Simulation summary

Crystal  Symmetry  System  Functional  Remark  Ionization potential (IP) [eV]
AlAgGeO4  I-4, tetragonal  (110) face, outermost layer O, subsurface AgAl, from the bulk band edges  r2SCAN meta-GGA  -  7.20
C13H11CdCl2NO5  P21  (001) surface, ending in Cl over Cl and Cd, from the bulk band edges  HSE06 hybrid DFT  -  8.34
SrGeO3  P21/c  (001) surface, ending in SrO over O, from the bulk band edges  r2SCAN meta-GGA  -  5.63
Pr2O2Te  I4/mmm, tetragonal  (101) face, outermost layer Pr, subsurface O, from the bulk band edges  HSE06 hybrid DFT  4f levels left out  3.11
AgSiTeO6  C2/c  (110) surface, ending in Si over 2 O (out of TeO2), O, O, Te (out of TeO2) and Ag2O4, from the bulk band edges  HSE06 hybrid DFT  -  7.22
UO5Se  P21/m, monoclinic  (101) face, outermost layer 2 O, subsurface 2 O and O, from the bulk band edges  HSE06 hybrid DFT  -  8.58
In4Bi2S9  P21/m, monoclinic  (001) face, outermost layer Bi, subsurface S (out of InS2), S, InS (out of InS2) and In, from the bulk band edges  HSE06 hybrid DFT  -  4.67
Ba2Cu2CoO2S2  I4/mmm  (101) surface, ending in half a plane of O over Ba, from the bulk band edges  HSE06 hybrid DFT  -  3.70
LiMgN2H18B3  P63/m, hexagonal  (10-10) face, outermost layer 2 H, subsurface H, from the bulk band edges  HSE06 hybrid DFT  -  6.97
C16H36Ag2N4O5  C2, monoclinic  (20-1) face, outermost layer H, subsurface H and CH5N, from the bulk band edges  r2SCAN+rVV10  -  4.67
AlSr3As3  Cmce, orthorhombic  (201) face, outermost layer Sr, subsurface As, Sr, As, Al, Sr, As and Sr, from the bulk band edges  r2SCAN+rVV10  -  3.48
Pb6O4(BO3)(NO3)  Pmmn  (001) surface, ending in 2 O over N, from the bulk band edges  HSE06 hybrid DFT  -  6.13